DFT results

crystal & space group & system & theory & result \\
\hline
C$_{28}$H$_{20}$Br$_{2}$HgN$_{8}$O$_{2}$ & P$\bar{1}$, No. 2 & Br-site vacancy (VBr) & DD-RSH-CAM & (-/+) level relative to the valence band maximum 1.76 eV; (-/+) level's depth below the conduction band minimum 1.85 eV \\
(001) BaY$_{2}$S$_{4}$ surface & Pnma, No. 62 & top layer S, then BaS & r²SCAN+rVV10 & outward relaxation of surface S atoms relative to the slab center -0.10 Å \\
(010) C$_{12}$H$_{12}$BIN$_{8}$Pb surface & P$\bar{1}$, No. 2 & top layer I, then N, from the bulk band edges & r²SCAN+rVV10 & conduction band minimum below the vacuum level 2.2 eV \\
CuC5N2H5I & P-1 & (121) surface, ending in H over I, from the bulk band edges & r²SCAN+rVV10 & conduction band minimum below the vacuum level 4.3 eV \\